| compound | case | theory | remark | result |
|---|---|---|---|---|
| reaction Ru(chd)(CO)3* → Ru(cyclo[CH2CHCHCHCHCH])(CO)3* + H* on Ru(10-15) precovered with 11.8 H per nm² | 1.69 nm² cell, chd: 1,3-cyclohexadiene | harmonic transition-state theory on rev-vdW-DF2 | this method missed its lab check on clean surfaces' barriers; an adsorbed state may be short-lived; may be too fast, as any rise to the separated fragments isn't counted | log10 k_f(200 °C) in s⁻¹ 8.8; log10 k_f(300 °C) in s⁻¹ 9.7; log10 k_f(400 °C) in s⁻¹ 10.4 |
| the reaction Al(CH3)3* → Al(CH3)2* + CH3* on Al/Sc-terminated Al3Sc(111) precovered with 2.5 Me-amd per nm² | 2.03 nm² cell, Me-amd: N,N'-dimethylacetamidinate | harmonic transition-state theory on optB88-vdW//rev-vdW-DF2 | the same calculation in rev-vdW-DF2 missed its lab check on clean surfaces' barriers; the layer rearranges into a higher form than its reference, and a lower one may exist; the barrier may be too high, as the path starts above the reactants' lowest state; the surface itself rearranges | log10 k_f(200 °C) in s⁻¹ 4.2; log10 k_f(300 °C) in s⁻¹ 5.5; log10 k_f(400 °C) in s⁻¹ 6.4 |
| CCCC(C)O* → CCCCC* + O* on Al/Cu-terminated η2-CuAl(001) (axes b < c < a) | - | harmonic transition-state theory on RPBE//rev-vdW-DF2 | the surface itself rearranges | log10 k_f(200 °C) in s⁻¹ -0.1; log10 k_f(300 °C) in s⁻¹ 2.3; log10 k_f(400 °C) in s⁻¹ 4.0; base-10 logarithm of the per-site reverse rate constant in s⁻¹ at 300 °C and unit coverages -7.0 |
| dissociation of adsorbed CH2C into adsorbed CHC and H on Ir(100) | - | harmonic transition-state theory on optB88-vdW//rev-vdW-DF2 | the same calculation in rev-vdW-DF2 missed its lab check on barriers | log10 k_f(200 °C) in s⁻¹ 9.3; log10 k_f(300 °C) in s⁻¹ 9.9; log10 k_f(400 °C) in s⁻¹ 10.4; base-10 logarithm of the per-site reverse rate constant in s⁻¹ at 300 °C and unit coverages 6.2 |
| HCl* → Cl* + H* on NbSi2(10-12), Si termination, F precoverage 13.7 nm⁻² | 1.53 nm² cell | harmonic transition-state theory on RPBE//rev-vdW-DF2 | the surface itself rearranges; the layer rearranges into a higher form than its reference, and a lower one may exist; may include a further rebuilding of the surface | log10 k_f(200 °C) in s⁻¹ 4.6; log10 k_f(300 °C) in s⁻¹ 5.7; log10 k_f(400 °C) in s⁻¹ 6.4; base-10 logarithm of the per-site reverse rate constant in s⁻¹ at 300 °C and unit coverages 5.3 |
| the reaction Ta(N(CH3)2)4(NH3)* → Ta(HN(CH3)2)(N(CH3)2)3(NH2)* on N-terminated ε-TaN(10-11) | - | harmonic transition-state theory on rev-vdW-DF2 | this method missed its lab check on barriers; a reactant or product has no intact minimum; further bonds break past the saddle | log10 k_f(200 °C) in s⁻¹ 5.1; log10 k_f(300 °C) in s⁻¹ 6.3; log10 k_f(400 °C) in s⁻¹ 7.1 |
| cyclo[CH2CH2CH2CH2CH2CH2]* → cyclo[CH2CH2CH2CH2CH2CH]* + H* on Pt(111) | - | harmonic transition-state theory on optB88-vdW//rev-vdW-DF2 | the same calculation in rev-vdW-DF2 missed its lab check on barriers | log10 k_f(200 °C) in s⁻¹ 5.5; log10 k_f(300 °C) in s⁻¹ 6.8; log10 k_f(400 °C) in s⁻¹ 7.7; base-10 logarithm of the per-site reverse rate constant in s⁻¹ at 300 °C and unit coverages 6.4; log10 of the reaction probability per gas-surface collision at 300 °C -1.2 |
| reaction Ni(dmap)2* → Ni(dmap)* + dmap* on Al/Ni-terminated NiAl(110) precovered with 11.0 H per nm² | 1.64 nm² cell, dmap: 1-dimethylamino-2-propoxide | harmonic transition-state theory on RPBE//rev-vdW-DF2 | the barrier may be far too high, as the path may not begin at the reactant's lowest pose; the saddle has no imaginary mode on a rigid slab; the surface itself rearranges; a lower path may have been missed; DFT didn't follow the whole path; may be too fast, as any rise to the separated fragments isn't counted | log10 k_f(200 °C) in s⁻¹ 5.3; log10 k_f(300 °C) in s⁻¹ 6.5; log10 k_f(400 °C) in s⁻¹ 7.5 |
| reaction TiCpCl3* → TiCpCl2* + Cl* on Si-terminated C54-TiSi2(111) precovered with 8.8 Si per nm² | 1.36 nm² cell | harmonic transition-state theory on optB88-vdW//rev-vdW-DF2 | the same calculation in rev-vdW-DF2 missed its lab check on clean surfaces' barriers; may be too fast, as any rise to the separated fragments isn't counted | log10 k_f(200 °C) in s⁻¹ 8.3; log10 k_f(300 °C) in s⁻¹ 9.0; log10 k_f(400 °C) in s⁻¹ 9.4; log10 of the reaction probability per gas-surface collision at 300 °C -2.3 |
| CH3CHCH3* → CH3CCH3* + H* step on a θ-CuAl2(101) slab with mixed Al/Cu termination | - | harmonic transition-state theory on rev-vdW-DF2 | this method missed its lab check on barriers | log10 k_f(200 °C) in s⁻¹ 0.5; log10 k_f(300 °C) in s⁻¹ 2.6; log10 k_f(400 °C) in s⁻¹ 4.1; base-10 logarithm of the per-site reverse rate constant in s⁻¹ at 300 °C and unit coverages 7.6 |
| the reaction Al(N(CH3)2)3* → Al(N(CH3)2)2* + N(CH3)2* on Al-terminated RuAl(100) precovered with 14.9 Al per nm² | 1.61 nm² cell | harmonic transition-state theory on RPBE//rev-vdW-DF2 | the surface itself rearranges; the layer is metastable; may be too fast, as any rise to the separated fragments isn't counted | log10 k_f(200 °C) in s⁻¹ 4.8; log10 k_f(300 °C) in s⁻¹ 6.3; log10 k_f(400 °C) in s⁻¹ 7.4 |
| Rh(CH2CHCH2)3* + O* -> Rh(CH2CHCH2)2(CH2CHCH)* + OH* on Rh (100) | - | harmonic transition-state theory on rev-vdW-DF2 | this method missed its lab check on barriers; a bond is so stretched that an adsorbate may be little more than its pieces; the barrier may be far too high, as the path may not begin at the reactant's lowest pose | log10 of the forward rate coefficient in s⁻¹ per surface site at 200 °C, for unit coverages of the reactants 3.7; log10 of the forward rate coefficient in s⁻¹ per surface site at 300 °C, for unit coverages of the reactants 5.2; log10 of the forward rate coefficient in s⁻¹ per surface site at 400 °C, for unit coverages of the reactants 6.2; base-10 logarithm of the per-site reverse rate constant in s⁻¹ at 300 °C and unit coverages 0.9 |